Simulation summary

According to ωB97M-V/SMD//B3LYP-D4, the aqueous oxidation of the Ge-Sn bond of GeF3-SnH3 (a cluster model of GeSn) by HO2⁻ (3 further explicit waters, etchant at 1 mol/L, multistep oxidation) (remark: this method missed its lab check) has an electronic energy of the fourth intermediate relative to the separated reactants (with the bond broken and nothing in its place) of -116.4 kJ/mol and an electronic energy of the product complex relative to the separated reactants of -492.0 kJ/mol.